1. gallium vanadate [P3_121]: DFT-HSE06 HSE06 Young's modulus 34 GPa, shear modulus of elasticity 16 GPa, B0 13 GPa, minimum shear modulus 9.3 GPa
2. Cr7 Lu2 N9 [C2/m]: DFT-HSE06 HSE06 Young's modulus 445 GPa, shear modulus of elasticity 185.9 GPa, bulk modulus calculated with the HSE06 hybrid functional 243 GPa
3. Al4 Ge1 O8 [P2_1/c]: DFT-HSE06 HSE06 Young's modulus 391 GPa, modulus of rigidity from HSE06 157 GPa, B0 258 GPa
4. Mo1 O6 Ra2 Th1 [Fm-3m]: DFT-HSE06 HSE06 Young's modulus 158 GPa, modulus of rigidity from HSE06 60 GPa, B0 147 GPa
5. Co1 F1 Mn8 Ni6 O23 [P1]: DFT-HSE06 HSE06 Young's modulus 296 GPa
6. Ni4 O8 Zn1 [R-3m]: DFT-HSE06 HSE06 Young's modulus 172 GPa, modulus of rigidity from HSE06 67 GPa, bulk modulus calculated with the HSE06 hybrid functional 129 GPa, Young's modulus E in the stiffest crystallographic direction 299 GPa
7. CaBeMn3O8 [R-3m]: DFT-HSE06 HSE06 Young's modulus 205 GPa, modulus of rigidity from HSE06 82 GPa, bulk modulus calculated with the HSE06 hybrid functional 137 GPa, specific modulus 47.7 GPa cm³/g
8. O4 V3 Zn1 [Pm-3m]: DFT-HSE06 HSE06 Young's modulus 228 GPa, modulus of rigidity from HSE06 88 GPa, B0 186 GPa
9. O8 V3 Zn2 [P6_3mc]: DFT-HSE06 HSE06 Young's modulus 133 GPa, modulus of rigidity from HSE06 49 GPa, B0 166 GPa
10. GaAl2V3O12 [P-1]: DFT-HSE06 HSE06 Young's modulus 154 GPa, shear modulus of elasticity 60 GPa, B0 122 GPa, minimum shear modulus 46.9 GPa
11. pseudobrookite-type trititanium pentoxide: DFT-HSE06 HSE06 Young's modulus 206 GPa, modulus of rigidity from HSE06 78 GPa, bulk modulus calculated with the HSE06 hybrid functional 190 GPa, Young's modulus E in the stiffest crystallographic direction 250 GPa
12. Ni3CoO4 [R-3m]: DFT-HSE06 HSE06 Young's modulus 255 GPa, modulus of rigidity from HSE06 98 GPa
13. Ba1 O6 Re2 Sr1 [Fm-3m]: DFT-HSE06 HSE06 Young's modulus 258 GPa, modulus of rigidity from HSE06 100 GPa, B0 200 GPa
14. ThVO3N [C2/m]: DFT-HSE06 HSE06 Young's modulus 147 GPa, modulus of rigidity from HSE06 55 GPa, B0 160 GPa
15. N15 O3 W10 [P3m1]: DFT-HSE06 HSE06 Young's modulus 327 GPa, modulus of rigidity from HSE06 125 GPa, bulk modulus calculated with the HSE06 hybrid functional 287 GPa, acoustic impedance 73.7 MRayl
16. kyanite (Al2SiO5): DFT-HSE06 HSE06 Young's modulus 322 GPa, modulus of rigidity from HSE06 132 GPa, bulk modulus calculated with the HSE06 hybrid functional 190 GPa, specific modulus 87.8 GPa cm³/g [observed: shear modulus 96.6 GPa (kyanite, 298 K), bulk modulus 193 GPa (kyanite, isothermal, K' fixed at 4); Al2SiO5 (sillimanite, Pnma): Young's modulus 236 GPa (single crystal, isotropic average)]